Calculated properties

Compound; Symmetry; observed; Method; Result
MgPt(CN)2; R-3m, No. 166; -; DFT (r2SCAN); volume 12.1 Å³ per atom
Zr2Al3C4; P-6m2; Zr2Al3C4 (P63mc): density = 4.73 g/cm³ (ceramic); DFT (r2SCAN); "density 4.71 g/cm³; energy above competing phases 159 meV/atom; cohesive energy 6.30 eV/atom; states at Fermi level 0.18 per eV per atom"